Computed values

Compound	Symmetry	Theory	Result
C12H18F12FeN6Sb2	R-3	r2SCAN+rVV10	average volume of iron atoms by Bader partitioning 7.5 Å³; average volume of antimony atoms by Bader partitioning 8.2 Å³; average volume of carbon atoms by Bader partitioning 10.2 Å³; average volume of nitrogen atoms by Bader partitioning 18.5 Å³; average volume of hydrogen atoms by Bader partitioning 5.5 Å³; average volume of fluorine atoms by Bader partitioning 17.0 Å³
Cu<sub>7</sub>Zn<sub>2</sub>Ga<sub>2</sub>	#44	r²SCAN	shortest Cu–Ga bond length 2.44 Å; shortest Cu–Zn bond length 2.45 Å; nearest-neighbour Cu–Cu distance 2.51 Å